When CoPt$_{2}$Mo (No. 123) is calculated with EAM (force field), the bulk modulus is 209 GPa. We ran GGA-PBEsol on Zn4CdS3Te2 (P1) and found that its bulk modulus is 62 GPa.